Calculated properties

trigonal Li₃LaBi₂ (P3̄m1)
functional: r2SCAN meta-GGA
electron effective mass: 0.36 electron masses

monoclinic Pr₂(I₂O₆)(IO₃)₄ (P2₁/c)
functional: r2SCAN meta-GGA
electron effective mass: 2.80 electron masses

trigonal Ta₃TeI₃Br₄ (P3m1)
functional: r2SCAN+rVV10
electron effective mass: 1.90 electron masses

cubic (NH₄)₂PuCl₆ (Fm3̄m)
functional: r2SCAN+rVV10
electron effective mass: 7.00 electron masses

K2TbPuTe4 (P2/m)
functional: r2SCAN+rVV10
electron effective mass: 11.00 electron masses

monoclinic Ac(HF)(BF₄)₂F (P2₁/m)
functional: r2SCAN meta-GGA
electron effective mass: 0.62 electron masses

orthorhombic CuCl₂·2H₂O (Pmna)
functional: r2SCAN+rVV10
electron effective mass: 36.00 electron masses

rhombohedral Li₂HgMnBr₆ (R3)
functional: r2SCAN+U+rVV10
electron effective mass: 0.52 electron masses

monoclinic ZnCoF₄ (C2/c)
functional: r2SCAN+U
electron effective mass: 0.53 electron masses

monoclinic Rb₂OsO₂F₄ (C2/m)
functional: r2SCAN meta-GGA
electron effective mass: 8.40 electron masses

triclinic CaY₃Ti₄O₁₂ (P1)
functional: r2SCAN+U
electron effective mass: 3.00 electron masses

orthorhombic SbF₃ (Ama2)
functional: r2SCAN+rVV10
electron effective mass: 1.60 electron masses

trigonal BaTbIO₆ (P312)
functional: r2SCAN meta-GGA
electron effective mass: 0.61 electron masses

triclinic C₅H₆AgClN₂O₄ (P1̄)
functional: r2SCAN+rVV10
electron effective mass: 3.80 electron masses

tetragonal Rb₂MgSnSe₄ (I4̄2m)
functional: r2SCAN+rVV10
electron effective mass: 0.41 electron masses

monoclinic V₂OF₇ (Pc)
functional: r2SCAN+U+rVV10
electron effective mass: 20.00 electron masses

monoclinic CaMg₂Br₆ (C2/m)
functional: r2SCAN+rVV10
electron effective mass: 0.48 electron masses

triclinic C₁₉H₁₆N₂O₂S (P1̄)
functional: r2SCAN+rVV10
electron effective mass: 42.00 electron masses

CsNa2SbS4 (I-42m)
functional: r2SCAN+rVV10
electron effective mass: 1.10 electron masses

monoclinic MgMnCl₆ (C2)
functional: r2SCAN+U+rVV10
electron effective mass: 2.60 electron masses

monoclinic Fr₃Rb₂AtO₆ (C2/m)
functional: r2SCAN meta-GGA
electron effective mass: 0.52 electron masses

monoclinic BaAgBSe₃ (C2/m)
functional: r2SCAN+rVV10
electron effective mass: 0.54 electron masses

orthorhombic CH₆N₂O₃ (Pbcn)
functional: r2SCAN+rVV10
electron effective mass: 1.90 electron masses

orthorhombic Rb₂AuTaS₄ (Fddd)
functional: r2SCAN+rVV10
electron effective mass: 1.50 electron masses